Calculated properties

Q: What does RPBE + defect scattering theory give for an Au vacancy in AlAu (P2₁/m, #11) (the 2e Au site whose nearest neighbor is Al at 2.59 Å, cell with β = 92°) (remark: not checked against measurements)?
A: The direction-averaged residual resistivity per atomic percent in the dilute limit is 7.22 μΩ cm per at.%.

Task: estimate the r²SCAN ΔSCF result for an O atom (neighbours Zn at 1.98 Å (which has 4 O), In at 2.12 Å (4 O), In at 2.12 Å (6 O), In at 2.35 Å (5 O); 3.92 Å from the defect) at interstitial H (charge -1; as H on metal; nearest metals In at 1.8 Å, In at 1.9 Å, Zn at 2.2 Å, Zn at 2.9 Å and Zn at 3.2 Å) in amorphous indium gallium zinc oxide with an atomic ratio of In:Ga:Zn = 1:1:2 (remark: not checked against measurements; a learned potential made the glass; usually not the lowest form at this charge; includes a lasting rearrangement of the glass; without the cell's charged background, about 0.2 eV higher per unit of positive charge).
Answer: oxygen 1s core-level binding energy minus its mean value in the film without defects -0.16 eV

Q: What does HSE give for Ag on Zn's site in zinc-blende ZnSe (F-43m)?
A: The r_min(Ag–Se), charge state q = -1 is 2.54 Å and the Ag dopant offset from the lattice site at q = -1 is 0.07 Å.

Q: What does r²SCAN+rVV10 give for charge-compensated Lu-doped tetragonal HfO₂ (P42/nmc) with Lu on 6.25% of cation sites and vacancies on 1.56% of O sites (stress-free, one quasi-random Hf30Lu2O63 cell)?
A: The mean Lu charge state from Bader partitioning, positive for electron loss is 2.24 e, the mean Hf charge state from Bader partitioning, positive for electron loss is 2.74 e and the mean O charge state from Bader partitioning, positive for electron loss is -1.37 e.

Task: estimate the LDA on r²SCAN+rVV10 geometries result for a shorted capacitor of tetragonal (P4mm) PbTiO3 (001) between Pt(001) electrodes (16 cation planes thick, ending in TiO2 below and PbO above, fcc Pt strained to fit the film, abrupt single-domain model, polarized toward the top interface) (remark: not checked against measurements).
Answer: through-thickness electric field in the film (positive along P, negative against it) -0.2 MV/cm

Q: What does DD-r²SCAN give for Pd on the In site in bixbyite indium oxide (in its lowest form at each charge) (remark: not checked against measurements)?
A: The (+/0) charge transition level above the VBM is 2.65 eV, the dε(+1/0)/dP, referenced to the VBM is 19 meV/GPa and the shift per unit pressure of the (+1/0) trap depth measured from the conduction band edge, E_C − E_T is 17 meV/GPa.

Q: What does harmonic transition-state theory on r²SCAN+rVV10//rev-vdW-DF2 give for the reaction cyclo[CH2CH2CH2CH2CH2]* → cyclo[CH2CH2CH2CH2CH]* + H* on Ni-terminated δ-Ni2Si(100) (axes b < a < c) (remark: the same calculation in rev-vdW-DF2 missed its lab check on barriers)?
A: The log10 of the forward rate constant in s⁻¹ at 200 °C is 4.7, the log10 of the forward rate constant in s⁻¹ at 300 °C is 6.0, the log10 of the forward rate constant in s⁻¹ at 400 °C is 6.9, the log10 of the reverse rate constant in s⁻¹ at 300 °C, per site at unit coverages is 7.1 and the log10 of the reactive sticking coefficient at 300 °C is -3.2.

Task: estimate the HSE06 (partly with r²SCAN force constants) + T-matrix and Boltzmann transport result for O on Ge's site in diamond-cubic Ge (Fd-3m) (charge -1, 1 unpaired electron, O relaxed off the site, like an interstitial beside a vacancy, no free-carrier scattering, 1e20 defects/cm³) (remark: the same calculation in r2SCAN missed its lab check on dopants that give free carriers; leaves out scattering by the defect's spin or reorientation; from a small supercell, whose images affect the defect strongly; rough, as an atom is too loosely held to be harmonic).
Answer: lattice thermal conductivity suppression (1 − κ_L/κ_L,0) at 300 K 60 % and defect-induced thermal resistivity at 300 K 23 m K/kW

Task: estimate the PBEsol ΔSCF on r²SCAN+rVV10 geometries result for a C atom (bonded to 3 H and O; one of 4 alike) of intact adsorbed Hf(OMe)4 on Ru(0001) with one hcp-bound O atom per four top-layer Ru atoms (2×2 periodicity) (coverage 0.99 per nm²) (remark: its lab check passed, but had no case like this).
Answer: E_B(C 1s) (E_F = 0, calibrated to one experimental line) 285.75 eV

Q: What does r²SCAN+rVV10//rev-vdW-DF2 give for Al(CH₃)Cl₂* dissociation into AlCl₂* and CH₃* on Ni(111) (remark: the same calculation in rev-vdW-DF2 missed its lab check; a bond is so stretched that an adsorbate may be little more than its pieces; no saddle, as the path falls straight to the products)?
A: The energy barrier of the proposed pathway from the adsorbed reactant is 0.23 eV.

Task: estimate the scalar-relativistic r²SCAN result for a free pair of neutral cobalt and tungsten atoms (lowest electronic state found).
Answer: energy gap between the two lowest electronic configurations found at 0.9 Å 0.31 eV, energy gap between the two lowest electronic configurations found at 1 Å 0.11 eV, energy gap between the two lowest electronic configurations found at 1.1 Å 0.11 eV, energy gap between the two lowest electronic configurations found at 1.2 Å 0.15 eV, energy gap between the two lowest electronic configurations found at 1.3 Å 0.36 eV and energy gap between the two lowest electronic configurations found at 1.4 Å 0.55 eV

Q: What does r²SCAN molecular dynamics give for the recoil ejection of F from the surface of F-passivated 2×1 Si(100) surface with each dimer atom capped by a single F (kick 25° from the outward normal at a random open azimuth to the F atom, which has 1 F-Si bond to the surface and is outermost, 1.18 nm² cell at 0 K, one trajectory after a recoil of 7.344 eV)?
A: The PE gain (t = 7.65 fs) is 1.81 eV, the PE gain (t = 15.52 fs) is 3.42 eV, the PE gain (t = 27.09 fs) is 4.75 eV and the PE gain (t = 44.11 fs) is 5.73 eV.

Task: estimate the r²SCAN+rVV10 result for one Cr atom on a free-standing 1H-MoSe₂ sheet with an O impurity on one Se site of the upper surface (where it lands from above) (remark: this method missed its lab check).
Answer: signed height from the midplane of the layer, positive above 2.87 Å

Q: What does PBE0-D3(BJ)/SMD//B3LYP-D4 give for the breaking of the Si-O bond in a cluster model of SiO₂, SiF₃-OSi(OH)₃, on reaction with F⁻ in the aqueous phase (3 further explicit waters, etchant at 1 mol/L, associative path) (remark: this method missed its lab check)?
A: The ΔG(isolated reactants → Si–O cleavage TS4) at 25 °C is -2.5 kJ mol⁻¹ and the Gibbs energy ΔG of the post-reactive complex relative to the reactants at infinite separation (25 °C) is -25.1 kJ mol⁻¹.

Q: What does r²SCAN + Boltzmann transport with electron-phonon scattering give for nickel(II) telluride (R3̄m, #166) (remark: this method missed its lab check; without dispersion, so weakly bound layers or chains may lie too far apart)?
A: The ρ_a(295 K), phonon-limited is 18.9 uOhm cm, the ρ_ph along the c axis at 295 K is 48.1 uOhm cm, the phonon-limited ρ (295 K, from direction-averaged σ) is 23.7 uOhm cm and the electron mean free path λ at 295 K, from the ρλ product and the phonon-limited resistivity is 4.69 nm.

Task: estimate the r²SCAN+rVV10 result for the reaction Ru(tmm)(CO)2* + H2 → Ru(tmm)(CO)(H2)* + CO on AlN(0001), with NH2 on three in four of the top Al atoms and NH3 on the rest, carrying the product of Ru(tmm)(CO)3 → Ru(tmm)(CO)2* + CO (1.00 nm² cell) (remark: not checked against measurements; the adsorbed and transition states count from slightly different forms of the surface; the polar slab has an unscreened field; the precursor's own reaction is doubtful; the reference surface relaxed to a lower form).
Answer: energy barrier with respect to the adsorbed state 2.13 eV

Q: What does detailed balance with unit sticking on optB88-vdW//rev-vdW-DF2 give for c-CH₂CH₂CH₂CHCH/Ir(111) (remark: the same calculation in rev-vdW-DF2 missed its lab check on binding energies)?
A: The log₁₀ of the desorption rate coefficient in s⁻¹ at 200 °C is 2.3, the log₁₀ of the desorption rate coefficient in s⁻¹ at 300 °C is 5.1 and the log₁₀ of the desorption rate coefficient in s⁻¹ at 400 °C is 7.0.

Task: estimate the TASK on r²SCAN geometries result for GaN (P63mc) with Sn on 1.39% of the Ga sites (6.1×10²⁰ cm⁻³) (periodic array of neutral dopants, at the undoped r2SCAN lattice, no spin-orbit coupling) (remark: the same calculation in HSE06 missed its lab check).
Answer: calculated change in the gap between the host-like VBM and CBM on doping -0.099 eV

Q: What does ωB97M-V without VV10//ωB97X-D3(BJ) give for gaseous MoO(NH2) (name: amidooxomolybdenum) (remark: not checked against measurements)?
A: The α_iso (static, electronic) is 9.18 Å^3.

Task: estimate the RPBE-D3//r²SCAN+rVV10 result for BF₃ adsorbed on OH-terminated amorphous HfO₂ (6.7 OH nm⁻²) (coverage 0.84 per nm², intact) (remark: not checked against measurements; one small patch, and a learned potential made the glass; a bond of the surface opens).
Answer: binding energy to the surface (negative if bound) -1.38 eV

Q: What does PBEsol on r²SCAN geometries give for the (111) lamella of four hexagonal-stacked layers in zinc sulfide (F4̄3m, #216) (both faces together)?
A: The change in electron potential energy across the fault in the direction of the cation face is 0.033 eV.

Task: estimate the DD-RSH-CAM result for C on the Si site in β-silicon nitride (remark: a charge may not be stable).
Answer: PL FWHM (300 K, hole capture, initial charge -1) 0.85 eV

Q: What does ωB97M-V//ωB97X-D3(BJ) give for gaseous Hf(vinyl)(OMe)3 (name: trimethoxo(vinyl)hafnium) (remark: not checked against measurements; the ion is at best metastable)?
A: The electron affinity (adiabatic) is -0.62 eV and the E(neutral) − E(anion) at the anion's equilibrium geometry is 0.47 eV.

Q: What does r²SCAN+rVV10 give for MoO2Cl2 adsorbed on a full inhibitor layer of benzotriazole (bound by benzotriazole + OH* → C6H4N3* + H2O; 2.1 per nm²), less one molecule per cell, on a-SiO₂ (4.1 OH/nm²) (1.45 nm² cell) (remark: not checked against measurements; a better pose may have been missed; one patch of a glass that a learned potential made; the reference layer relaxed to a lower form; the slab has a lower form)?
A: The E_ads of the molecule (negative = bound) is -0.85 eV.